According to DFT (r2SCAN), Pd2InTe in P21/c has a Pd 4d contribution to N(E$_F$) in states per eV per Pd atom of 0.19, an In 5s contribution to N(E$_F$) in states per eV per In atom of 0.082, an In 5p contribution to N(E$_F$) in states per eV per In atom of 0.20, a Te 5s contribution to N(E$_F$) in states per eV per Te atom of 0.025 and a Te 5p contribution to N(E$_F$) in states per eV per Te atom of 0.37. According to DFT (r2SCAN), tetragonal NbPd$_9$In$_2$ in #123 has a Nb 4d contribution to N(E$_F$) in states per eV per Nb atom of 0.40, a Pd 4d contribution to N(E$_F$) in states per eV per Pd atom of 0.17, an In 5s contribution to N(E$_F$) in states per eV per In atom of 0.076 and an In 5p contribution to N(E$_F$) in states per eV per In atom of 0.13. According to DFT (r2SCAN), MnFe2 in C2/m has a Mn 3d contribution to N(E$_F$) in states per eV per Mn atom of 0.53 and a Fe 3d contribution to N(E$_F$) in states per eV per Fe atom of 0.55. At the DFT (r2SCAN) level, Cr2CoIr5 in Amm2 shows a Cr 3d contribution to N(E$_F$) in states per eV per Cr atom of 0.88, a Co 3d contribution to N(E$_F$) in states per eV per Co atom of 0.98 and an Ir 5d contribution to N(E$_F$) in states per eV per Ir atom of 0.56. At the DFT (r2SCAN) level, hexagonal CrRuAs in #189 shows a Cr 3d contribution to N(E$_F$) in states per eV per Cr atom of 0.55, a Ru 4d contribution to N(E$_F$) in states per eV per Ru atom of 0.74, an As 4s contribution to N(E$_F$) in states per eV per As atom of 0.023 and an As 4p contribution to N(E$_F$) in states per eV per As atom of 0.14. At the DFT (r2SCAN) level, trigonal BaYPt$_2$Ga$_2$ in #164 shows a Ba 5d contribution to N(E$_F$) in states per eV per Ba atom of 0.50, an Y 4d contribution to N(E$_F$) in states per eV per Y atom of 0.56, a Pt 5d contribution to N(E$_F$) in states per eV per Pt atom of 0.22, a Ga 4s contribution to N(E$_F$) in states per eV per Ga atom of 0.031 and a Ga 4p contribution to N(E$_F$) in states per eV per Ga atom of 0.75. At the DFT (r2SCAN) level, orthorhombic TaRu$_3$ in #62 shows a Ta 5d contribution to N(E$_F$) in states per eV per Ta atom of 0.49 and a Ru 4d contribution to N(E$_F$) in states per eV per Ru atom of 0.67. At the DFT (r2SCAN) level, orthorhombic CaYAg$_3$ in #63 shows a Ca 3d contribution to N(E$_F$) in states per eV per Ca atom of 0.61, an Y 4d contribution to N(E$_F$) in states per eV per Y atom of 1.25 and an Ag 4d contribution to N(E$_F$) in states per eV per Ag atom of 0.036. At the DFT (r2SCAN) level, hexagonal SrPd$_2$Al$_9$ in #191 shows a Sr 4d contribution to N(E$_F$) in states per eV per Sr atom of 0.40, a Pd 4d contribution to N(E$_F$) in states per eV per Pd atom of 0.17 and an Al 3p contribution to N(E$_F$) in states per eV per Al atom of 0.19. At the r2SCAN+rVV10 level, tetragonal Ca$_4$La$_2$Bi$_3$O$_2$ in #139 shows a Ca 3d contribution to N(E$_F$) in states per eV per Ca atom of 0.064, a La 5d contribution to N(E$_F$) in states per eV per La atom of 1.08, a La 4f contribution to N(E$_F$) in states per eV per La atom of 0.12, a Bi 6s contribution to N(E$_F$) in states per eV per Bi atom of 0.002, a Bi 6p contribution to N(E$_F$) in states per eV per Bi atom of 0.038 and an O 2p contribution to N(E$_F$) in states per eV per O atom of 0.040. At the DFT (r2SCAN) level, Sc3Rh2Zn in P4/mmm shows a Sc 3d contribution to N(E$_F$) in states per eV per Sc atom of 0.42, a Rh 4d contribution to N(E$_F$) in states per eV per Rh atom of 0.25 and a Zn 3d contribution to N(E$_F$) in states per eV per Zn atom of 0.011. At the DFT (r2SCAN) level, cubic LaPd$_4$Ag in #216 shows a La 5d contribution to N(E$_F$) in states per eV per La atom of 0.83, a La 4f contribution to N(E$_F$) in states per eV per La atom of 0.047, a Pd 4d contribution to N(E$_F$) in states per eV per Pd atom of 0.74 and an Ag 4d contribution to N(E$_F$) in states per eV per Ag atom of 0.026. At the DFT (r2SCAN) level, orthorhombic Ba$_2$AlGe$_2$ in #72 shows a Ba 5d contribution to N(E$_F$) in states per eV per Ba atom of 0.29, an Al 3p contribution to N(E$_F$) in states per eV per Al atom of 0.037, a Ge 4s contribution to N(E$_F$) in states per eV per Ge atom of 0.013 and a Ge 4p contribution to N(E$_F$) in states per eV per Ge atom of 0.91. At the DFT (r2SCAN) level, orthorhombic MnAl$_3$ in #59 shows a Mn 3d contribution to N(E$_F$) in states per eV per Mn atom of 0.42 and an Al 3p contribution to N(E$_F$) in states per eV per Al atom of 0.091. At the DFT (r2SCAN) level, rhombohedral Hf$_3$Mn$_2$Fe$_7$ in #166 shows a Hf 5d contribution to N(E$_F$) in states per eV per Hf atom of 0.53, a Mn 3d contribution to N(E$_F$) in states per eV per Mn atom of 0.72 and a Fe 3d contribution to N(E$_F$) in states per eV per Fe atom of 0.50. At the DFT (r2SCAN) level, tetragonal HfZrPt in #123 shows a Hf 5d contribution to N(E$_F$) in states per eV per Hf atom of 0.42, a Zr 4d contribution to N(E$_F$) in states per eV per Zr atom of 0.47 and a Pt 5d contribution to N(E$_F$) in states per eV per Pt atom of 0.19. At the DFT (r2SCAN) level, Sc4Pd5Pt in C2/m shows a Sc 3d contribution to N(E$_F$) in states per eV per Sc atom of 0.57, a Pd 4d contribution to N(E$_F$) in states per eV per Pd atom of 0.18 and a Pt 5d contribution to N(E$_F$) in states per eV per Pt atom of 0.23. At the DFT (r2SCAN) level, tetragonal La$_3$ScZn$_4$ in #123 shows a La 5d contribution to N(E$_F$) in states per eV per La atom of 1.48, a La 4f contribution to N(E$_F$) in states per eV per La atom of 0.16, a Sc 3d contribution to N(E$_F$) in states per eV per Sc atom of 1.24 and a Zn 3d contribution to N(E$_F$) in states per eV per Zn atom of 0.016. According to DFT (r2SCAN), rhombohedral Pd$_3$In$_2$S$_2$ in #166 has a Pd 4d contribution to N(E$_F$) in states per eV per Pd atom of 0.37, an In 5s contribution to N(E$_F$) in states per eV per In atom of 0.17, an In 5p contribution to N(E$_F$) in states per eV per In atom of 0.12 and a S 3p contribution to N(E$_F$) in states per eV per S atom of 0.40. According to r2SCAN+rVV10, monoclinic CuHgInTe$_3$ in #8 has a Cu 3d contribution to N(E$_F$) in states per eV per Cu atom of 0.002, a Hg 5d contribution to N(E$_F$) in states per eV per Hg atom of 0.00, an In 5s contribution to N(E$_F$) in states per eV per In atom of 0.00, an In 5p contribution to N(E$_F$) in states per eV per In atom of 0.00, a Te 5s contribution to N(E$_F$) in states per eV per Te atom of 0.00 and a Te 5p contribution to N(E$_F$) in states per eV per Te atom of 0.002. According to DFT (r2SCAN), orthorhombic V$_4$RuIr$_3$ in #26 has a V 3d contribution to N(E$_F$) in states per eV per V atom of 0.53, a Ru 4d contribution to N(E$_F$) in states per eV per Ru atom of 0.14 and an Ir 5d contribution to N(E$_F$) in states per eV per Ir atom of 0.12. According to DFT (r2SCAN), monoclinic BaAu$_2$Zn$_3$ in #12 has a Ba 5d contribution to N(E$_F$) in states per eV per Ba atom of 0.55, an Au 5d contribution to N(E$_F$) in states per eV per Au atom of 0.053 and a Zn 3d contribution to N(E$_F$) in states per eV per Zn atom of 0.005. According to DFT (r2SCAN), hexagonal Pt$_3$Ga$_2$ in #194 has a Pt 5d contribution to N(E$_F$) in states per eV per Pt atom of 0.095, a Ga 4s contribution to N(E$_F$) in states per eV per Ga atom of 0.028 and a Ga 4p contribution to N(E$_F$) in states per eV per Ga atom of 0.099. At the DFT (r2SCAN) level, triclinic Pt$_2$Zn$_{13}$ in #2 shows a Pt 5d contribution to N(E$_F$) in states per eV per Pt atom of 0.15 and a Zn 3d contribution to N(E$_F$) in states per eV per Zn atom of 0.005.